When the gas-phase reaction SbCl2(OiPr) → SbCl2 + OiPr is calculated with a collision-limit estimate on r2SCAN-D4//PBE0-D3(BJ) (remark: not checked against measurements), the log10 of an upper bound on the high-pressure rate constant in s⁻¹ (200 °C) is -12.9, the log10 of an upper bound on the high-pressure rate constant in s⁻¹ (300 °C) is -7.2 and the log10 of an upper bound on the high-pressure rate constant in s⁻¹ (400 °C) is -3.2.

When MoCl5 adsorbed on a full inhibitor layer of aniline (bound by aniline → C6H6N* + H*; 2.7 per nm²) on NiSi(010) (bare, space group Pnma, shortest axis b) (simulation cell cross-section 1.13 nm²) is calculated with transition-state theory on rev-vdW-DF2//r2SCAN+rVV10 (remark: not checked against measurements; the slab has a lower form; with estimated vibrations), the Arrhenius activation energy of molecular desorption (400 °C) is 1.90 eV, the log10 of the rate constant of molecular desorption in s⁻¹ (250 °C) is -0.8, the log10 of the rate constant of molecular desorption in s⁻¹ (400 °C) is 3.3 and the log10 of the rate constant of molecular desorption in s⁻¹ (550 °C) is 5.9.

When an O atom (bonded to 2 In and 1 Ga; 3.19 Å from the defect) at an O vacancy (charge 0; the missing O was bonded to 1 In, 1 Ga and 1 Zn; nearest metals Zn at 1.5 Å, Ga at 1.6 Å, In at 2.5 Å, Ga at 3.1 Å and Ga at 3.1 Å) in amorphous oxide with a metal composition of In:Ga:Zn = 1:3:2 is calculated with r2SCAN (remark: not checked against measurements; a learned potential made the glass; with the core hole its sign may differ), the initial-state O 1s binding-energy shift (relative to its element's mean in the defect-free film) is -0.54 eV and the initial-state O 1s binding-energy shift (relative to the same atom without the defect) is -0.06 eV.

When the reaction [C2H3O2]* + Ru(tmm)(CO)3 → [C2H3O2]Ru(tmm)(CO)2* + CO (Ru(tmm)(CO)3 = tricarbonyl(trimethylenemethane)ruthenium) at a full inhibitor layer of acetic acid (bound by AcOH + OH* → C2H3O2* + H2O; 4.5 per nm²) on hydroxylated m-ZrO₂(1̄11) surface (4.5 bridging OH/nm²) (simulation cell cross-section 1.33 nm²) is calculated with ωB97M-V//r2SCAN+rVV10 (remark: not checked against measurements), the transition-state energy (relative to the separated reactants) is 1.06 eV, the activation barrier (from the adsorbed state) is 1.89 eV, the reaction energy (from the separated reactants to the adsorbed products) is 0.54 eV and the reaction energy (from the separated reactants to the separated products) is 0.99 eV.

When one zirconium atom on a free-standing graphene sheet with a single carbon vacancy is calculated with rev-vdW-DF2 on r2SCAN+rVV10 geometries (remark: not checked against measurements; leaving the opening costs more), the barrier to pass through the sheet from where it lands is 5.02 eV.

When the gas-phase reaction Ru(C2Me2)(CO)4 → Ru(CO)4 + butyne (C2Me2: 2-butyne, butyne: 2-butyne) is calculated with a collision-limit estimate on PBE0-D3(BJ) (remark: not checked against measurements), the log10 of an upper bound on the high-pressure rate constant in s⁻¹ (200 °C) is 6.7, the log10 of an upper bound on the high-pressure rate constant in s⁻¹ (300 °C) is 8.8 and the log10 of an upper bound on the high-pressure rate constant in s⁻¹ (400 °C) is 10.3.

When nitrogen incorporated in place of oxygen in an amorphous In-Ga-O network (In-to-Ga ratio of 1 to 2) (in place of an O atom that had three Ga neighbors at 1.88, 1.91 and 1.95 Å, Fermi level at the bottom of the conduction band, with 1/2 N₂ and 1/2 O₂ as references) is calculated with DD-PBE0 (remark: a learned potential made the glass; not checked against measurements, and a related check on crystals missed; one site in one model), the formation energy (charge +1) is 5.98 eV and the formation energy (charge -1) is 2.88 eV.

When SiO_ads → O_ads + Si_ads on tetragonal-phase MoSi₂(112), Si-terminated is calculated with harmonic transition-state theory on optB88-vdW//rev-vdW-DF2 (remark: the same calculation in rev-vdW-DF2 missed its lab check on barriers), the log10 of the backward rate constant in s⁻¹ (300 °C, per site at unit coverages) is 6.6 and the log10 of the reaction probability per collision from the gas (300 °C) is 0.0.

We ran PBE0-D3(BJ) on r2SCAN+rVV10 geometries on the reaction Si-O + H2O → Si-OH + H-O of one molecule with one Si-O bond in porous organosilicate glass (SiCOH) with two methyl groups to three Si (modelled as Si27C18O45H54) (at one 1.63 Å bond picked as typical, with the attacked Si bonded to 3 O and 1 C, and the leaving O to 2 Si at an angle of 133° to the bond) (remark: not checked against measurements; the glass is a bond-switching model) and found that its energy of the molecule beside the bond before it reacts (relative to the free gas and the empty glass) is -0.29 eV.

We ran r2SCAN on Ti substituting for Nb at the (112) coherent twin boundary in Nb (space group Im3̄m, cubic) (translated along the interface relative to the ideal geometry) (remark: not checked against measurements) and found that its segregation energy (on the site nearest the fault plane, negative if bound) is -0.116 eV.

When the reaction Sc (adatom) + Ga (top layer) → Sc (top layer) + Ga (adatom) (an adatom's exchange into the top layer) on adsorbate-free GaN(101̄0) (periodic surface cell, 1.32 nm²) is calculated with r2SCAN+rVV10 (remark: not checked against measurements), the activation barrier is 0.40 eV and the reverse barrier is 1.97 eV.

When an O atom (bonded to 3 In and 1 Ga; 2.78 Å from the defect) at an O vacancy holding one H (charge +1; as H on metal; the missing O was bonded to 3 In and 1 Zn; nearest metals In at 1.9 Å, In at 2.2 Å, In at 2.3 Å, Ga at 3.5 Å and Zn at 3.5 Å) in amorphous In-Ga-Zn oxide (In:Ga:Zn = 2:1:1) is calculated with HSE06 on r2SCAN geometries (remark: such values missed their lab check; a learned potential made the glass; includes a lasting rearrangement of the glass), the quadrupole coupling C_Q of ¹⁷O is 2.59 MHz.

We ran transition-state theory with Eckart tunneling on ωB97M-V//ωB97X-D3(BJ) on the gas-phase silylation Ir(EtCp)(chd) + SiH4 → Ir(SiH3)(chd) + EtCpH (EtCpH: 1-ethylcyclopentadiene, chd: 1,3-cyclohexadiene) (remark: not checked against measurements; in ωB97M-V at 300 °C it's limited by the products' separation, so only an upper bound; part of the path wasn't followed, so the barrier may be higher) and found that its log10 of the rate constant in cm³ molecule⁻¹ s⁻¹ (100 °C, high-pressure limit) is -36.6, its log10 of the rate constant in cm³ molecule⁻¹ s⁻¹ (200 °C, high-pressure limit) is -30.2, its log10 of the rate constant in cm³ molecule⁻¹ s⁻¹ (300 °C, high-pressure limit) is -26.0 and its log10 of the rate constant in cm³ molecule⁻¹ s⁻¹ (400 °C, high-pressure limit) is -23.1.

When C₂H₂/Mo(110) is calculated with optB88-vdW//rev-vdW-DF2 (remark: the same calculation in rev-vdW-DF2 missed its lab check), the adsorption energy (negative if bound) is -3.98 eV and the formation energy (against CH4(g) and H2(g)) is 0.45 eV.

When the gas-phase reaction Ta(OMe)5 → TaH(OMe)4 + HCHO is calculated with r2SCAN-D4//PBE0-D3(BJ) (remark: not checked against measurements; the saddle lies below the separated products), the activation enthalpy at 298 K (one step) is 204.8 kJ/mol.

We ran r2SCAN+rVV10 on one NH3 molecule in Si₃₀C₁₀O₅₅H₃₀ model of organosilicate glass (SiCOH) with a methyl-to-silicon ratio of 1:3 (lowest-energy site in one cell, centered 2.28 Å from the nearest atom of the pristine glass, shortest contact N–Si 2.06 Å) (remark: not checked against measurements; the glass is a bond-switching model) and found that its solution energy (from the free gas, negative if bound) is -0.54 eV and its zero-point correction to the solution energy is 0.15 eV.

We ran transition-state theory on r2SCAN+rVV10 (no better than guessing on published processes) on the initial uptake of HfCl4 after the inhibitor acetic acid (100 Pa; a full layer wherever it stays) on clean W(110) compared with amorphous SiO₂ with an OH density of 4.1 nm⁻² (precursor gas at 10 Pa) (remark: this method missed its lab check on sticking probabilities; first steps on ideal surfaces, not a film's selectivity; one patch of a glass that a learned potential made; the limits are for a further step that takes 1 s or no time; the slab has a lower form; this approach missed its lab check on selectivity; uptake on SiO2 may be too low; uptake on W(110) is rough) and found that its lower limit of log10 of the uptake rate on W(110) over that on SiO2 (150 °C) is -21.6, its lower limit of log10 of the uptake rate on W(110) over that on SiO2 (250 °C) is -18.0, its upper limit of log10 of the uptake rate on W(110) over that on SiO2 (150 °C) is -11.3 and its upper limit of log10 of the uptake rate on W(110) over that on SiO2 (250 °C) is -9.3.

We ran PBEsol on a B-for-Ga substitution neighboring a Ga vacancy (B_Ga–V_Ga) in beta-Ga₂O₃ (space group C2/m, monoclinic) (in the lowest-lying minimum on its diffusion path) (remark: a rival form or path lies close; not checked against measurements) and found that its lowest principal value of the elastic dipole (positive if it expands the crystal) (charge -3, Fermi level at the valence band top) is -6.7 eV, its middle principal value of the elastic dipole (positive if it expands the crystal) (charge -3, Fermi level at the valence band top) is 0.1 eV and its highest principal value of the elastic dipole (positive if it expands the crystal) (charge -3, Fermi level at the valence band top) is 9.3 eV.

When Si(OEt)4 adsorbed on bare Rh(111) (adsorbed as the whole molecule, 1.01 per square nanometre) is calculated with r2SCAN+rVV10, the net Bader charge on the adsorbate is -0.02 e and the work function change on adsorption is -2.20 eV.

When the reaction [C5H13O2Si]* + Hf(MeCp)2Me(OMe) → Me* + [C5H13O2Si]Hf(MeCp)2(OMe)* (Hf(MeCp)2Me(OMe) = methoxo(methyl)bis(methylcyclopentadienyl)hafnium) at a full inhibitor layer of trimethoxy(propyl)silane (bound by Si(nPr)(OMe)3 + H* → SiC5H13O2* + CH4O; 2.5 per nm²) on OH-terminated amorphous HfO₂ (6.7 OH nm⁻²) (10 Pa gas pressure, 1.19 nm² cell) is calculated with transition-state theory on r2SCAN+rVV10 (remark: not checked against measurements; from a constrained structure, not a true saddle; one patch of a glass that a learned potential made; the final products' energy is unknown; with estimated vibrations), the log10 of the net rate per site in s⁻¹, ignoring competing reactions (150 °C) is -34.1, the log10 of the net rate per site in s⁻¹, ignoring competing reactions (250 °C) is -28.3 and the log10 of the net rate per site in s⁻¹, ignoring competing reactions (350 °C) is -24.4.

We ran RPBE//r2SCAN+rVV10 on the reaction SiMe3* → SiMe2* + Me* (further dissociation; following SiMe3(NMe2) → SiMe3* + NMe2*; the grafted Si is bonded to one Al of the surface) on clean aluminum (111) surface (periodic surface cell, 1.10 nm²) (remark: not checked against measurements; the initial surface has a lower form) and found that its reaction energy is 0.24 eV.

We ran r2SCAN+rVV10 on a gain peak (mostly the Ge-H stretch of GeH bonded to three Ge) in the infrared difference spectrum (after less before, reacting groups only, field normal to the surface, 20 cm-1 line width) of the step GeH4(g) → GeH3* + H* (at two bonded surface atoms (bare Ge and bare Ge)) on otherwise H-covered Ge(110) (1.4 nm² cell) (remark: not checked against measurements; this method's intensities are noisy on Si and Ge, and weak ones by twofold or more; the product may have lower forms) and found that its infrared intensity gained (per cell, as that of one line of the same height) is 21 km/mol.

We ran PBEsol on HSE06 geometries on Zn on Si's site next to interstitial Cu in diamond cubic Si (space group Fd-3m) (charge +1, spin 1, about C3v symmetry, nucleus: Si with 4 Si at 2.35 to 2.38 Å and 1 Cu at 2.55 Å, 2.35 Å from the atom with the most spin, mean of 3 alike) (remark: the ground state is unsure; probably depends on the cell's size) and found that its net spin on the atom (in its Voronoi cell) is 0.014 electrons.

We ran PBEsol ΔSCF on r2SCAN geometries on a Ge-for-Si substitution neighboring a native O interstitial (Ge_Si–Oᵢ) in alpha-quartz SiO₂ (charge 0, atom: Ge with 4 O at 1.73 to 1.77 Å, part of the defect) (remark: such values missed their lab check) and found that its core-level Ge 2p binding-energy shift (relative to Ge on Si's site at charge 0) is -0.06 eV.